Computed values

tetragonal Al2GeTe (No. 122) | r2SCAN with the gap of HSE06, with independent particles | film extinction coefficient at 193 nm: 2.62 | refractive index n of the film at 193 nm: 1.17
YHfN2 (R-3m) | r2SCAN, with independent particles | film extinction coefficient at 193 nm: 1.11 | refractive index n of the film at 193 nm: 2.43 | layer thickness d (OD = 3, λ = 193 nm): 93 nm
monoclinic Na2Er2B2TeO10 (No. 14) | r2SCAN with the gap of HSE06, with independent particles | film extinction coefficient at 193 nm: 0.28 | refractive index n of the film at 193 nm: 1.97
β-Si3N4 | r2SCAN with the gap of HSE06, with independent particles | film extinction coefficient at 193 nm: 0.01 | refractive index n of the film at 193 nm: 2.36
hexagonal DyPtSn (No. 189) | r2SCAN, with independent particles | film extinction coefficient at 193 nm: 2.11 | refractive index n of the film at 193 nm: 1.48 | layer thickness d (OD = 3, λ = 193 nm): 52 nm
CaMgSiO4 olivine | r2SCAN with the gap of HSE06, with independent particles | film extinction coefficient at 193 nm: 0.00 | refractive index n of the film at 193 nm: 1.83
rhombohedral Y6BiO12 (No. 148) | r2SCAN, with independent particles | film extinction coefficient at 193 nm: 0.31 | refractive index n of the film at 193 nm: 2.67
tetragonal GdFe5Si3 (No. 123) | r2SCAN, with independent particles | film extinction coefficient at 193 nm: 1.87 | refractive index n of the film at 193 nm: 2.01 | layer thickness d (OD = 3, λ = 193 nm): 57 nm
tetragonal Dy2CO (No. 141) | r2SCAN, with independent particles | film extinction coefficient at 193 nm: 1.08 | refractive index n of the film at 193 nm: 2.06
rhombohedral DyCo12B6 (No. 166) | r2SCAN, with independent particles | film extinction coefficient at 193 nm: 2.13 | refractive index n of the film at 193 nm: 1.83
tetragonal BeSnSb2 (No. 122) | r2SCAN+rVV10 with the gap of HSE06, with independent particles | film extinction coefficient at 193 nm: 2.46 | refractive index n of the film at 193 nm: 1.10
Sb (Im-3m) | r2SCAN+rVV10, with independent particles | film extinction coefficient at 193 nm: 2.28 | refractive index n of the film at 193 nm: 0.52 | layer thickness d (OD = 3, λ = 193 nm): 51 nm
hexagonal CaCdSn (No. 189) | r2SCAN, with independent particles | film extinction coefficient at 193 nm: 1.81 | refractive index n of the film at 193 nm: 0.83
tetragonal BaAu3Ga4 (No. 123) | r2SCAN, with independent particles | film extinction coefficient at 193 nm: 1.63 | refractive index n of the film at 193 nm: 1.05 | layer thickness d (OD = 3, λ = 193 nm): 69 nm
tetragonal Fe3Co (No. 123) | r2SCAN, with independent particles | film extinction coefficient at 193 nm: 1.63 | refractive index n of the film at 193 nm: 0.84 | layer thickness d (OD = 3, λ = 193 nm): 70 nm
CuCrO2 (R-3m) | r2SCAN+U with the gap of HSE06, with independent particles | film extinction coefficient at 193 nm: 1.35 | refractive index n of the film at 193 nm: 2.02
hexagonal LiBC (No. 194) | r2SCAN with the gap of HSE06, with independent particles | film extinction coefficient at 193 nm: 0.82 | refractive index n of the film at 193 nm: 1.72
tetragonal MgCrSi4O10 (No. 130) | r2SCAN+U with the gap of HSE06, with independent particles | film extinction coefficient at 193 nm: 0.09 | refractive index n of the film at 193 nm: 1.79
Gd3SbO3 (C2/m) | r2SCAN with the gap of HSE06, with independent particles | film extinction coefficient at 193 nm: 1.36 | refractive index n of the film at 193 nm: 1.89
monoclinic KLaSiSe4 (No. 4) | r2SCAN with the gap of HSE06, with independent particles | film extinction coefficient at 193 nm: 1.55 | refractive index n of the film at 193 nm: 2.57
rhombohedral Y2CTe (No. 166) | r2SCAN, with independent particles | film extinction coefficient at 193 nm: 2.01 | refractive index n of the film at 193 nm: 2.10
BaLaCuS3 (Pnma) | r2SCAN with the gap of HSE06, with independent particles | film extinction coefficient at 193 nm: 1.39 | refractive index n of the film at 193 nm: 2.48
hexagonal Zr3InC2 (No. 194) | r2SCAN, with independent particles | film extinction coefficient at 193 nm: 1.88 | refractive index n of the film at 193 nm: 1.81 | layer thickness d (OD = 3, λ = 193 nm): 57 nm
cubic HoPtSb (No. 216) | r2SCAN+rVV10 with the gap of HSE06, with independent particles | film extinction coefficient at 193 nm: 2.17 | refractive index n of the film at 193 nm: 2.28 | layer thickness d (OD = 3, λ = 193 nm): 48 nm
tetragonal Mg2NiIr5B2 (No. 127) | r2SCAN, with independent particles | film extinction coefficient at 193 nm: 1.77 | refractive index n of the film at 193 nm: 1.76
orthorhombic Sr2NiIr2 (No. 71) | r2SCAN, with independent particles | film extinction coefficient at 193 nm: 1.58 | refractive index n of the film at 193 nm: 1.18 | layer thickness d (OD = 3, λ = 193 nm): 71 nm
cubic Tl2PbO4 (No. 227) | r2SCAN with the gap of HSE06, with independent particles | film extinction coefficient at 193 nm: 1.22 | refractive index n of the film at 193 nm: 2.18
orthorhombic In3AsS2 (No. 71) | r2SCAN, with independent particles | film extinction coefficient at 193 nm: 2.04 | refractive index n of the film at 193 nm: 1.15 | layer thickness d (OD = 3, λ = 193 nm): 55 nm
HoZnIn5 (P4/mmm) | r2SCAN+rVV10, with independent particles | film extinction coefficient at 193 nm: 2.02 | refractive index n of the film at 193 nm: 0.37 | layer thickness d (OD = 3, λ = 193 nm): 59 nm
rhombohedral ZnPbBiSb (No. 160) | r2SCAN+rVV10, with independent particles | film extinction coefficient at 193 nm: 1.94 | refractive index n of the film at 193 nm: 0.78
tetragonal Zr2ZnSb3 (No. 115) | r2SCAN+rVV10, with independent particles | film extinction coefficient at 193 nm: 2.46 | refractive index n of the film at 193 nm: 1.28
orthorhombic Ca2PbO4 (No. 55) | r2SCAN with the gap of HSE06, with independent particles | film extinction coefficient at 193 nm: 0.42 | refractive index n of the film at 193 nm: 2.21